DFT results

Compound	Symmetry	Functional	Result
NaAgOsBr₆	P3̄1c, No. 163	r2SCAN+rVV10	field gradient Vzz (Br) 39.4 ×10²¹ V/m²; field gradient's asymmetry (Br) 0.37; quadrupole coupling size (Br) 294 MHz; highest NQR line (Br) 150 MHz
ScRhGa4	Cmcm	r2SCAN	field gradient Vzz (Sc) 2.36 ×10²¹ V/m²; field gradient's asymmetry (Sc) 0.46; quadrupole coupling size (Sc) 12.6 MHz; highest NQR line (Sc) 2.64 MHz; field gradient Vzz (Rh) 4.87 ×10²¹ V/m²; field gradient's asymmetry (Rh) 0.20
KTlWSe₄	P2₁/m, No. 11	r2SCAN+rVV10	field gradient Vzz (K) -1.14 ×10²¹ V/m²; field gradient's asymmetry (K) 0.85; quadrupole coupling size (K) 1.66 MHz; highest NQR line (K) 0.927 MHz; field gradient Vzz (Tl) 1.12 ×10²¹ V/m²; field gradient's asymmetry (Tl) 0.32
C₂H₇N₇O	P2₁/c, No. 14	r2SCAN+rVV10	field gradient Vzz (O) 13.3 ×10²¹ V/m²; field gradient's asymmetry (O) 0.53; quadrupole coupling size (O) 8.26 MHz; highest NQR line (O) 2.36 MHz
Rb₃La₂NpTe₆	C2/m, No. 12	r2SCAN+rVV10	field gradient Vzz (La) 2.03 ×10²¹ V/m²; field gradient's asymmetry (La) 0.12; quadrupole coupling size (La) 10.1 MHz; highest NQR line (La) 2.16 MHz
LaMgNi2Ge2	P-3m1	r2SCAN	field gradient Vzz (La) -2.27 ×10²¹ V/m²; field gradient's asymmetry (La) 0.00; quadrupole coupling size (La) 11.3 MHz; highest NQR line (La) 2.42 MHz; field gradient Vzz (Mg) 1.05 ×10²¹ V/m²; field gradient's asymmetry (Mg) 0.00
Na₂TiPoO₆	R3, No. 146	r2SCAN	field gradient Vzz (Ti) 1.94 ×10²¹ V/m²; field gradient's asymmetry (Ti) 0.00; quadrupole coupling size (Ti) 11.6 MHz; highest NQR line (Ti) 2.49 MHz; field gradient Vzz (Po) 7.02 ×10²¹ V/m²; field gradient's asymmetry (Po) 0.00
TlCoNpS₃	Cmcm, No. 63	r2SCAN	field gradient Vzz (Tl) 3.73 ×10²¹ V/m²; field gradient's asymmetry (Tl) 0.83; field gradient Vzz (Co) 3.24 ×10²¹ V/m²; field gradient's asymmetry (Co) 0.59; quadrupole coupling size (Co) 32.9 MHz; highest NQR line (Co) 6.79 MHz
C12H10CuN12	P-1	r2SCAN+rVV10	field gradient Vzz (Cu) -9.17 ×10²¹ V/m²; field gradient's asymmetry (Cu) 0.29; quadrupole coupling size (Cu) 48.8 MHz; highest NQR line (Cu) 24.7 MHz
ordered CdSe₀.₂S₀.₈	R3m, No. 160	r2SCAN+rVV10	field gradient Vzz (Se) 4.23 ×10²¹ V/m²; field gradient's asymmetry (Se) 0.00
HfZr₂NbN	P4/mmm, No. 123	r2SCAN	field gradient Vzz (N) -0.63 ×10²¹ V/m²; field gradient's asymmetry (N) 0.00; quadrupole coupling size (N) 0.313 MHz; highest NQR line (N) 0.234 MHz
Mn₂TaAl	P4/mmm, No. 123	r2SCAN	field gradient Vzz (Mn) -0.81 ×10²¹ V/m²; field gradient's asymmetry (Mn) 0.00; quadrupole coupling size (Mn) 6.43 MHz; highest NQR line (Mn) 1.93 MHz; field gradient Vzz (Ta) 10.1 ×10²¹ V/m²; field gradient's asymmetry (Ta) 0.00
ordered SnSe₁.₅S₀.₅	Pmn2₁, No. 31	r2SCAN+rVV10	field gradient Vzz (S) -5.92 ×10²¹ V/m²; field gradient's asymmetry (S) 0.11; quadrupole coupling size (S) 9.94 MHz; highest NQR line (S) 4.98 MHz
C₈H₄O₄Sn	C2, No. 5	r2SCAN+rVV10	field gradient Vzz (Sn) -20.8 ×10²¹ V/m²; field gradient's asymmetry (Sn) 0.39
BaLaCuSi₃	Fmmm, No. 69	r2SCAN	field gradient Vzz (Ba) 7.38 ×10²¹ V/m²; field gradient's asymmetry (Ba) 0.43; quadrupole coupling size (Ba) 42.1 MHz; highest NQR line (Ba) 21.7 MHz; field gradient Vzz (La) 1.65 ×10²¹ V/m²; field gradient's asymmetry (La) 0.96
Na2MgF4	Pbam	r2SCAN	field gradient Vzz (Na) -0.80 ×10²¹ V/m²; field gradient's asymmetry (Na) 0.68; quadrupole coupling size (Na) 2.00 MHz; highest NQR line (Na) 1.08 MHz; field gradient Vzz (Mg) -1.34 ×10²¹ V/m²; field gradient's asymmetry (Mg) 0.96
AgPdTi₂F₁₁	C2/m, No. 12	r2SCAN	field gradient Vzz (Ag) 7.05 ×10²¹ V/m²; field gradient's asymmetry (Ag) 0.63; field gradient Vzz (Ti) -5.45 ×10²¹ V/m²; field gradient's asymmetry (Ti) 0.82; quadrupole coupling size (Ti) 32.5 MHz; highest NQR line (Ti) 6.47 MHz
Pt₄GaSn	P4/mmm, No. 123	r2SCAN	field gradient Vzz (Ga) -3.36 ×10²¹ V/m²; field gradient's asymmetry (Ga) 0.00; quadrupole coupling size (Ga) 13.9 MHz; highest NQR line (Ga) 6.95 MHz; field gradient Vzz (Sn) -10.5 ×10²¹ V/m²; field gradient's asymmetry (Sn) 0.00
TlCdScTe3	P21/m	r2SCAN+rVV10	field gradient Vzz (Tl) 7.21 ×10²¹ V/m²; field gradient's asymmetry (Tl) 0.17; field gradient Vzz (Cd) -2.94 ×10²¹ V/m²; field gradient's asymmetry (Cd) 0.33; field gradient Vzz (Sc) 1.04 ×10²¹ V/m²; field gradient's asymmetry (Sc) 0.17
Hf₂NbRh₅	Pbam, No. 55	r2SCAN	field gradient Vzz (Hf) -3.35 ×10²¹ V/m²; field gradient's asymmetry (Hf) 0.40; quadrupole coupling size (Hf) 273 MHz; highest NQR line (Hf) 57.6 MHz; field gradient Vzz (Nb) 5.31 ×10²¹ V/m²; field gradient's asymmetry (Nb) 0.60
Fr₂K₂OI₂	I4/mmm, No. 139	r2SCAN+rVV10	field gradient Vzz (O) -1.75 ×10²¹ V/m²; field gradient's asymmetry (O) 0.00; quadrupole coupling size (O) 1.08 MHz; highest NQR line (O) 0.325 MHz; field gradient Vzz (I) -1.33 ×10²¹ V/m²; field gradient's asymmetry (I) 0.00
Y₂Rh₆SiB	Fm3̄m, No. 225	r2SCAN	field gradient Vzz (Y) 0.00 ×10²¹ V/m²; field gradient Vzz (Rh) -0.97 ×10²¹ V/m²; field gradient's asymmetry (Rh) 0.00; field gradient Vzz (Si) 0.00 ×10²¹ V/m²; field gradient Vzz (B) 0.00 ×10²¹ V/m²
UCuPO	P4/nmm, No. 129	r2SCAN	field gradient Vzz (Cu) 0.52 ×10²¹ V/m²; field gradient's asymmetry (Cu) 0.00; quadrupole coupling size (Cu) 2.75 MHz; highest NQR line (Cu) 1.38 MHz; field gradient Vzz (P) 0.122 ×10²¹ V/m²; field gradient's asymmetry (P) 0.00
Pd3PtAg3	R-3	r2SCAN	field gradient Vzz (Pd) -1.18 ×10²¹ V/m²; field gradient's asymmetry (Pd) 0.83; quadrupole coupling size (Pd) 18.8 MHz; highest NQR line (Pd) 5.10 MHz; field gradient Vzz (Ag) 2.34 ×10²¹ V/m²; field gradient's asymmetry (Ag) 0.87